When an O atom (bonded to 1 Ga and 2 Zn; 3.43 Å from the defect) at interstitial H (charge -1; as H on metal; nearest metals Zn at 1.7 Å, Ga at 1.7 Å, Ga at 2.7 Å, Zn at 2.8 Å and Zn at 3.1 Å) in amorphous gallium-zinc oxide (1:2 Ga:Zn) is calculated with LAK on r²SCAN geometries (remark: such values missed their lab check; a learned potential made the glass; usually not the lowest form at this charge; the sign means little, as η is near 1), the quadrupole coupling C_Q of ¹⁷O is 2.85 MHz.
We ran HSE06 on r²SCAN geometries on an O atom (bonded to 2 In and 1 Ga; 2.40 Å from the defect) at an O vacancy (charge +2; the missing O was bonded to 2 Ga; nearest metals Ga at 1.9 Å, Ga at 2.7 Å, Ga at 2.8 Å, In at 2.8 Å and Ga at 3.1 Å) in amorphous indium-gallium oxide (1:2 In:Ga) (remark: such values missed their lab check; a learned potential made the glass) and found that its quadrupole coupling C_Q of ¹⁷O is 5.42 MHz.
When an O atom (bonded to 2 In and 1 Ga; 3.64 Å from the defect) at interstitial H (charge +1; as a hydroxyl; nearest metals Ga at 2.5 Å, In at 2.6 Å, In at 2.9 Å, Ga at 3.1 Å and Ga at 3.2 Å) in amorphous In-Ga oxide (In:Ga = 1:1) is calculated with HSE06 on r²SCAN geometries (remark: such values missed their lab check; a learned potential made the glass), the quadrupole coupling C_Q of ¹⁷O is 3.69 MHz.
When an O atom (bonded to 1 In, 1 Ga and 1 Zn; to 1 In, 1 Ga and 2 Zn without the defect; 3.39 Å from the defect) at an O vacancy (charge +2; the missing O was bonded to 4 Zn; nearest metals Zn at 2.3 Å, Zn at 2.4 Å, Zn at 2.4 Å, Zn at 3.3 Å and Zn at 3.4 Å) in amorphous InGaZnO4 (a-InGaZnO4) is calculated with HSE06 on r²SCAN geometries (remark: such values missed their lab check; a learned potential made the glass), the quadrupole coupling C_Q of ¹⁷O is -3.17 MHz.